DFT results

When a single H atom on hydroxylated monoclinic-phase ZrO2(-111) with a bridging OH density of 4.5 nm⁻² (0.75/nm² coverage) is calculated with HSE06-D3//r2SCAN+rVV10 (remark: not checked against measurements; a bond of the surface opens), the adsorption energy E_ads (negative = exothermic) is -1.13 eV and the adsorption energy using one-half the total energy of free H2 as the zero is 1.14 eV.
We ran rev-vdW-DF2//r2SCAN+rVV10 on SiMe4 adsorbed on Si(110), with one H on each top Si atom (adsorbed without dissociation, 0.80/nm²) (remark: not checked against measurements) and found that its adsorption energy E_ads (negative = exothermic) is -0.29 eV.
We ran RPBE-D3//r2SCAN+rVV10 on ZrCp2Cl2 adsorbed on hydroxylated α-Al2O3(0001), with 15.3 bridging OH per nm² (adsorbed without dissociation, 0.73/nm²) (remark: not checked against measurements) and found that its adsorption energy E_ads (negative = exothermic) is -1.04 eV.
We ran ωB97M-V//r2SCAN+rVV10 on H2O adsorbed on hydroxylated wurtzite ZnO(0001), with 5.6 bridging OH per nm² (coverage 0.92 per nm², intact) (remark: not checked against measurements; the slab has an unscreened polarization field; a bond of the surface opens) and found that its adsorption energy E_ads (negative = exothermic) is -1.05 eV.
We ran rev-vdW-DF2 on the H2 adsorbate on the Hf/N-terminated HfN(100) facet (remark: this method missed its lab check; the program warned about an electronic state) and found that its E_ads (negative if bound) is -0.15 eV.
When RuCp2 adsorbed on chlorinated rutile TiO2(110), with 2.6 terminal Cl and 2.6 bridging Cl per nm² (coverage 0.87 per nm², intact) is calculated with HSE06-D3//r2SCAN+rVV10 (remark: not checked against measurements; the gap nearly closes, so it's sensitive to the cell and method; depends on the slab's thickness), the adsorption energy E_ads (negative = exothermic) is -1.06 eV.
When the Al(C2H5)3 adsorbate on the Al/Co-terminated CoAl(110) facet is calculated with r2SCAN+rVV10//rev-vdW-DF2 (remark: the same calculation in rev-vdW-DF2 missed its lab check; some starts fell apart, so it may be short-lived; the slab's lower magnetic state isn't used), the E_ads (negative if bound) is -1.89 eV and the reaction energy of formation from solid aluminum, gaseous CH4 and gaseous H2 is 2.99 eV.
When Al(acac)3 adsorbed on α-cristobalite SiO2(101) with 4.9 single silanols per nm² (adsorbed without dissociation, 0.61/nm²) is calculated with rev-vdW-DF2//r2SCAN+rVV10 (remark: the same calculation in r2SCAN+rVV10 missed its lab check), the adsorption energy E_ads (negative = exothermic) is -1.30 eV.
When AlMeCl2 adsorbed on bare NiAl(110) (adsorbed without dissociation, 1.08/nm²) is calculated with r2SCAN+rVV10 (remark: this method missed its lab check; counts from the monomer, though the vapour can be largely dimers), the adsorption energy E_ads (negative = exothermic) is -1.67 eV.
We ran r2SCAN+rVV10 on CH4 adsorbed on fluorinated monoclinic HfO2(001), with 7.6 bridging F per nm² (coverage 0.95 per nm², intact) (remark: not checked against measurements; one of several forms of this termination; the surface is metastable, as it has a lower form) and found that its adsorption energy E_ads (negative = exothermic) is -0.29 eV.
When benzaldehyde adsorbed on bare β-Mo2N(001) (adsorbed without dissociation, 0.69/nm²) is calculated with r2SCAN+rVV10 (remark: this method missed its lab check; the surface is metastable, as it has a lower form), the adsorption energy E_ads (negative = exothermic) is -4.13 eV.
We ran optB88-vdW//rev-vdW-DF2 on NH3 on O-precovered Ru(10-15) (8.9 O/nm²) (lateral cell area: 1.35 nm²) (remark: the same calculation in rev-vdW-DF2 missed its lab check on clean surfaces; the layer rearranges into a higher form than its reference, and a lower one may exist; the search may have missed a lower arrangement of the layer) and found that its E_ads (negative if bound) is -1.64 eV and its ΔE_ads relative to the clean surface (positive = weaker adsorption) is -0.31 eV.
When dimethylamine, (CH3)2NH, on the bare Ir (111) face (adsorbed without dissociation, 0.98/nm²) is calculated with r2SCAN+rVV10 (remark: this method missed its lab check), the adsorption energy E_ads (negative = exothermic) is -1.73 eV.
When MoCl5 on B-precovered Mo(110) (23.2 B/nm²) (lateral cell area: 1.12 nm²) is calculated with optB88-vdW//rev-vdW-DF2 (remark: the same calculation in rev-vdW-DF2 missed its lab check on clean surfaces), the E_ads (negative if bound) is -1.39 eV.
We ran rev-vdW-DF2//r2SCAN+rVV10 on SiMe2(NMe2)2 adsorbed on hydroxylated bixbyite Y2O3(111), with 3.1 bridging OH per nm² (adsorbed without dissociation, 0.52/nm²) (remark: not checked against measurements) and found that its adsorption energy E_ads (negative = exothermic) is -0.81 eV.
When AlMe3 adsorbed on Si0.5Ge0.5(100)-(2×1), with one Cl on each dimer atom (coverage 0.82 per nm², intact) is calculated with rev-vdW-DF2//r2SCAN+rVV10 (remark: not checked against measurements; one random arrangement of the alloy; counts from the monomer, though the vapour can be largely dimers; at best metastable, as a reacted form is lower in r2SCAN+rVV10), the adsorption energy E_ads (negative = exothermic) is -0.37 eV.